zinc-blende Ge0.5Si0.5, point defect Sr_Ge by DD-RSH-CAM => (1−/0) thermodynamic transition level above the valence band edge 0.33 eV, (1−/0) thermodynamic transition level below the conduction band edge 0.68 eV
Cu2InBSe4 (I-4), point defect N_Se by DD-RSH-CAM => (1−/0) thermodynamic transition level above the valence band edge 0.48 eV, (1−/0) thermodynamic transition level below the conduction band edge 1.64 eV
Sn2O3 (R-3), point defect S_O by r2SCAN+rVV10 with HSE06 band edges => (0/1+) thermodynamic transition level above the valence band edge 0.26 eV, (2−/0) thermodynamic transition level below the conduction band edge 0.58 eV
ScSe2 (C2/m), As on Se's site, site 4i at 0.46 0 0.79 by DD-RSH-CAM => (1−/0) thermodynamic transition level above the valence band edge 0.86 eV, (1−/0) thermodynamic transition level below the conduction band edge 0.21 eV
Ba2Bi2O7 (Imma), point defect Mn_Bi, 4b site (0, 0, 0.5) by r2SCAN with HSE06 band edges (remark: further charges may be stable) => (1+/2+) thermodynamic transition level above the valence band edge 0.62 eV, (1+/2+) thermodynamic transition level below the conduction band edge 0.81 eV
diamond (C), point defect B_C by r2SCAN with HSE06 band edges => (1−/0) thermodynamic transition level above the valence band edge 0.28 eV, (1−/0) thermodynamic transition level below the conduction band edge 5.03 eV; vs experimental value: C (diamond, Fd-3m): defect level above the valence band = 0.35 eV (for B, acceptor, approximate), defect level above the valence band = 0.3685 eV (for B, acceptor)
AuSbO3 (C2/m), Fe on Sb's site by r2SCAN with HSE06 band edges (remark: The perfect crystal gains by a distortion that a defect or a carrier set off in another calculation, so it is probably unstable at 0 K, and these numbers are for the undistorted form) => (1−/0) thermodynamic transition level above the valence band edge 0.23 eV, (1−/0) thermodynamic transition level below the conduction band edge 0.29 eV
alpha-quartz GeO2 (P3121), Y_Ge–P_Ge center by HSE06 (remark: the host may rearrange around P_Ge–Y_Ge(-2); at or just beyond a band edge in HSE06) => (2−/0) thermodynamic transition level above the valence band edge 5.58 eV, (2−/0) thermodynamic transition level below the conduction band edge -0.03 eV
Cs2Ni3S4 (P63/mmc), point defect H_i by HSE06 => (0/1+) thermodynamic transition level above the valence band edge 0.57 eV, (0/1+) thermodynamic transition level below the conduction band edge 1.81 eV, (1−/0) thermodynamic transition level above the valence band edge 1.67 eV, (1−/0) thermodynamic transition level below the conduction band edge 0.71 eV
Cu2CdSiSe3S (Cm), point defect Va_Si by HSE06 => (3−/2−) thermodynamic transition level above the valence band edge 1.26 eV, (3−/2−) thermodynamic transition level below the conduction band edge 0.41 eV
Sc2GeSe4 (Fd-3m), point defect Se_i by HSE06 (remark: further charges may be stable) => (2−/0) thermodynamic transition level above the valence band edge 0.59 eV, (2−/0) thermodynamic transition level below the conduction band edge 0.66 eV
Y2(CN2)3 (R-3c), Mn on Y's site by r2SCAN with HSE06 band edges => (0/1+) thermodynamic transition level above the valence band edge 1.40 eV, (0/1+) thermodynamic transition level below the conduction band edge 3.83 eV
CaP4O11 (Cmce), point defect Va_O, Wyckoff site 16g, x = 0.13, y = 0.15, z = 0.6 by HSE06 (remark: further charges may be stable) => (0/2+) thermodynamic transition level above the valence band edge 1.52 eV, (0/2+) thermodynamic transition level below the conduction band edge 5.89 eV
BaZnSnS4 (Fdd2), point defect Va_Ba, position 8a, x/a = 0, y/b = 0, z/c = 0.5 by r2SCAN+rVV10 with HSE06 band edges (remark: further charges may be stable) => (2+/4+) thermodynamic transition level above the valence band edge 0.34 eV, (2+/4+) thermodynamic transition level below the conduction band edge 3.07 eV, (0/2+) thermodynamic transition level above the valence band edge 0.40 eV, (0/2+) thermodynamic transition level below the conduction band edge 3.01 eV
rhombohedral LaAlO3 (R-3c), Va_O–N_O center by PBE0 (remark: N_O–v_O(+6) may not be converged; N_O–v_O(+5) may not be converged) => (5+/6+) thermodynamic transition level above the valence band edge 0.86 eV
Ba4MgSi2N6 (Fddd), Si vacancy by HSE06 => (1−/0) thermodynamic transition level above the valence band edge 1.86 eV, (1−/0) thermodynamic transition level below the conduction band edge 0.69 eV
α-TiNBr (Pmmn), point defect S_N by r2SCAN+rVV10 with HSE06 band edges (remark: further charges may be stable) => (0/1+) thermodynamic transition level above the valence band edge 1.59 eV
LiSbF6 (R-3), point defect W_Sb by r2SCAN with HSE06 band edges (remark: further charges may be stable) => (0/1+) thermodynamic transition level above the valence band edge 5.42 eV, (0/1+) thermodynamic transition level below the conduction band edge 2.34 eV
AlSb, point defect Ti_Al by DD-RSH-CAM => (1−/0) thermodynamic transition level above the valence band edge 0.88 eV, (1−/0) thermodynamic transition level below the conduction band edge 0.92 eV
half-Heusler ScPdSb (F-43m), point defect N_Sb by HSE06 (remark: further charges may be stable) => (2−/1−) thermodynamic transition level above the valence band edge 0.24 eV, (2−/1−) thermodynamic transition level below the conduction band edge 0.23 eV
α-SnS (Pnma), point defect Sn_i by HSE06 => (2−/0) thermodynamic transition level above the valence band edge 1.11 eV, (2−/0) thermodynamic transition level below the conduction band edge 0.07 eV
γ-Ba4Ta2O9 (P63/m), point defect W_Ta by r2SCAN with HSE06 band edges (remark: further charges may be stable) => (0/1+) thermodynamic transition level above the valence band edge 4.19 eV, (0/1+) thermodynamic transition level below the conduction band edge 1.40 eV, (1−/0) thermodynamic transition level above the valence band edge 4.64 eV, (1−/0) thermodynamic transition level below the conduction band edge 0.95 eV
Na8Ga2O7 (P21/c), point defect O_i by r2SCAN with HSE06 band edges => (0/1+) thermodynamic transition level above the valence band edge 0.68 eV
Na2HfSi2O7 (P-1), point defect Nb_Hf by r2SCAN with HSE06 band edges => (0/1+) thermodynamic transition level above the valence band edge 4.18 eV, (0/1+) thermodynamic transition level below the conduction band edge 2.29 eV, (1−/0) thermodynamic transition level below the conduction band edge 1.00 eV